Calculated properties

DFT-HSE06 predicts that the (110) face of orthorhombic LaCuIn2 in Cmcm, #63 (8.3 Å film) (remark: doubtful: it includes the strain energy of another functional's geometry) has an E_surf of 1.02 J/m^2.
DFT-PBEsol gives the (110) face of tetragonal W2IrPt in P4/mmm, #123 (3.9 Å film) an E_surf of 3.17 J/m^2.
DFT-r2SCAN predicts that the (10-11) face of D019 WIr3 (16.1 Å film) has an E_surf of 3.46 J/m^2.
DFT (LDA) gives the (110) face of tetragonal Hf2TaNi in P4/mmm, #123 (13.2 Å film) (remark: doubtful: it includes the strain energy of another functional's geometry) an E_surf of 2.37 J/m^2.
HSE12s gives the (010) face of orthorhombic Fe2GeO5 in Cmcm, #63 (9.8 Å film) (remark: doubtful: it includes the strain energy of another functional's geometry) an E_surf of 1.23 J/m^2.
DFT-HSE06 predicts that the (101) face of tetragonal Rb2Hg2SnI4 in I4/mmm, #139 (12.5 Å film) has an E_surf of 0.07 J/m^2.
DFT-HSE06 predicts that the (010) face of orthorhombic YbPtGe in Pnma, #62 (4.4 Å film) (remark: doubtful: it includes the strain energy of another functional's geometry) has an E_surf of 1.01 J/m^2.
DFT-r2SCAN gives the (110) surface of BNbO4 in F-43m (13.4 Å film) an E_surf of 1.71 J/m^2.
DFT-HSE06 gives the (110) face of tetragonal Zr2NbCN2 in I4/mmm, #139 (9.0 Å film) (remark: doubtful: it includes the strain energy of another functional's geometry) an E_surf of 1.59 J/m^2.
SevenNet-0 (machine-learned potential) gives the (100) face of monoclinic Mg2HfO4 in C2/m, #12 (5.3 Å film) an E_surf of 0.68 J/m^2.
rev-vdW-DF2 gives the (11-20) surface of CsIBr2 in R-3m (12.8 Å film) (remark: doubtful: it includes the strain energy of another functional's geometry) an E_surf of 0.16 J/m^2.
DFT-r2SCAN predicts that the (110) face of cubic Li2CaGe in Fm-3m, #225 (11.6 Å film) has an E_surf of 0.81 J/m^2.
BEEF-vdW gives the (10-10) face of hexagonal Sc2AuAl3 in P63/mmc, #194 (13.9 Å film) (remark: doubtful: it includes the strain energy of another functional's geometry) an E_surf of 1.38 J/m^2.
EAM (force field) gives the (100) face of orthorhombic ZrPd2Cu in Pmmn, #59 (6.8 Å film) an E_surf of 1.68 J/m^2.
WC predicts that the (001) face of orthorhombic TiNiP in Pnma, #62 (3.4 Å film) (remark: doubtful: it includes the strain energy of another functional's geometry) has an E_surf of 2.58 J/m^2.
MACE-MPA-0 (machine-learned potential) gives the (001) face of orthorhombic Al2GeO5 in Cmcm, #63 (9.4 Å film) an E_surf of 1.38 J/m^2.
AM05 predicts that the (100) face of tetragonal BaAgSF in P4/nmm, #129 (4.2 Å film) (remark: doubtful: it includes the strain energy of another functional's geometry) has an E_surf of 0.59 J/m^2.
vdW-DF3-opt1 predicts that the (10-11) face of trigonal LaAl2C2 in P-3m1, #164 (8.2 Å film) (remark: doubtful: it includes the strain energy of another functional's geometry) has an E_surf of 1.52 J/m^2.
WC gives the (110) surface of Pb3SnSe3Te in P4mm (12.6 Å film) (remark: doubtful: it includes the strain energy of another functional's geometry) an E_surf of 0.29 J/m^2.
r²SCAN+SOC predicts that the (010) face of orthorhombic TiMo3 in Cmmm, #65 (6.7 Å film) has an E_surf of 2.83 J/m^2.
DFT-r2SCAN gives the (11-20) face of rhombohedral PdAu2 in R-3m, #166 (5.7 Å film) an E_surf of 1.31 J/m^2.
r²SCAN+D4+SOC predicts that the (110) face of orthorhombic BiF3 in Cmcm, #63 (13.7 Å film) (remark: doubtful: it includes the strain energy of another functional's geometry) has an E_surf of 0.43 J/m^2.
DFT-r2SCAN predicts that the (010) face of orthorhombic CoSn4 in Ccce, #68 (23.0 Å film) (remark: doubtful: this method may have relaxed the cell to another structure than the given one) has an E_surf of 0.54 J/m^2.
r²SCAN+rVV10 predicts that the (100) surface of NiZrGeAs in P4/nmm (7.4 Å film) has an E_surf of 1.82 J/m^2.
rev-vdW-DF2 predicts that the (110) face of cubic TaW2Mo in F-43m, #216 (11.2 Å film) (remark: doubtful: it includes the strain energy of another functional's geometry) has an E_surf of 3.39 J/m^2.
MACE-MPA-0 (machine-learned potential) predicts that the (11-20) face of trigonal V2Ru in P-3m1, #164 (8.4 Å film) has an E_surf of 2.40 J/m^2.
DFT-r2SCAN predicts that the (10-10) face of trigonal ScAgSe2 in P-3m1, #164 (10.0 Å film) has an E_surf of 0.59 J/m^2.
DFT-PBEsol predicts that the (110) face of CsCl-type CsH in Pm-3m, #221 (7.9 Å film) has an E_surf of 0.19 J/m^2.
DFT-HSE06 gives the (101) face of tetragonal Cu2O in P43212, #96 (3.5 Å film) (remark: doubtful: it includes the strain energy of another functional's geometry) an E_surf of 0.58 J/m^2.
MACE-MPA-0 (machine-learned potential) predicts that the (100) surface of Cr2MnZnF8 in C2/m (3.4 Å film) (remark: not the ground state) has an E_surf of 0.58 J/m^2.
HISS+SOC predicts that the (11-20) face of trigonal SrSnTeO6 in P312, #149 (10.7 Å film) (remark: doubtful: it includes the strain energy of another functional's geometry) has an E_surf of 1.37 J/m^2.
DFT-HSE06 gives the (100) face of orthorhombic ordered In0.5Al0.5As0.5Sb0.5 in Pmn21, #31 (6.5 Å film) an E_surf of 0.54 J/m^2.